Simulation summary

hybrid DFT (HSE06) gives oxygen vacancy in amorphous InGaZnO4 (remark: a learned potential made the glass; not checked against measurements; the RPA puts such levels lower in energy; some of its traps are shallow in r2SCAN, and may ionise in a larger cell) a standard deviation over sites of the transition level (+2/0) of 0.32 eV, a standard deviation over sites of the transition level (+2/0, after any downhill hop at each charge) of 0.33 eV and a standard deviation over sites of the transition level (+2/0, with both charges kept at one site) of 0.33 eV.
HSE06 (relaxed in HSE06) predicts that substitutional N on the O site in amorphous In-Zn-O (In:Zn = 1:3) (remark: a learned potential made the glass; not checked against measurements, and a related check on crystals missed) has a standard deviation over sites of the transition level (+1/-1) of 0.32 eV, a standard deviation over sites of the transition level (+1/0) of 0.42 eV, a standard deviation over sites of the transition level (0/-1) of 0.28 eV, a standard deviation over sites of the transition level above valence band (+1/-1) of 0.33 eV, a standard deviation over sites of the transition level above valence band (+1/0) of 0.43 eV and a standard deviation over sites of the transition level above valence band (0/-1) of 0.29 eV.
HSE06 (relaxed in HSE06) predicts that substitutional N at the O site in a-InGaZnO with In:Ga:Zn = 1:3:2 (remark: a learned potential made the glass; not checked against measurements, and a related check on crystals missed) has a standard deviation over sites of the transition level (+1/-1) of 0.19 eV, a standard deviation over sites of the transition level (+1/0) of 0.45 eV, a standard deviation over sites of the transition level (0/-1) of 0.29 eV, a standard deviation over sites of the transition level above valence band (+1/-1) of 0.16 eV, a standard deviation over sites of the transition level above valence band (+1/0) of 0.44 eV and a standard deviation over sites of the transition level above valence band (0/-1) of 0.31 eV.
HISS predicts that missing oxygen atom in amorphous In-Ga oxide with an In-to-Ga atomic ratio of 1:5 (remark: a learned potential made the glass; not checked against measurements) has a standard deviation over sites of the transition level (+2/0) of 0.46 eV, a standard deviation over sites of the transition level (+2/0, after any downhill hop at each charge) of 0.33 eV and a standard deviation over sites of the transition level (+2/0, with both charges kept at one site) of 0.51 eV.